a-HfO$_{2}$/a-Al$_{2}$O$_{3}$ interface with a nearby oxygen vacancy, 0.1 Å from interface 1 in a-Al$_{2}$O$_{3}$, coordinated by 1 Al and 2 Hf by hybrid DFT (HSE06) (remark: one site in one model; a metastable level; a nearby site is lower; a lower state of another sort isn't counted; this method missed its lab check; includes rebonding) => E − E$_{V}$ of amorphous HfO$_{2}$ for the vertical +1 → 0 transition 5.25 eV, structural relaxation energy after vertical charging, q = +1 to q = 0 1.32 eV, E − E$_{V}$ of amorphous HfO$_{2}$ for the vertical 0 → +1 transition 2.15 eV, structural relaxation energy after vertical charging, q = 0 to q = +1 1.78 eV, ΔQ (+1/0) 13.6 amu^½ Å
Ge_Hf point defect close to the interface of amorphous HfO$_{2}$ on amorphous SiO$_{2}$, 0.1 Å from interface 2 in a-HfO$_{2}$, coordinated by 7 O by hybrid DFT (HSE06) (remark: one site in one model; a metastable level; this method missed its lab check; includes rebonding) => E − E$_{V}$ of amorphous HfO$_{2}$ for the vertical 0 → -1 transition 5.81 eV, structural relaxation energy after vertical charging, q = 0 to q = -1 2.21 eV, E − E$_{V}$ of amorphous HfO$_{2}$ for the vertical -1 → 0 transition 1.39 eV, structural relaxation energy after vertical charging, q = -1 to q = 0 2.21 eV, ΔQ (0/-1) 6.5 amu^½ Å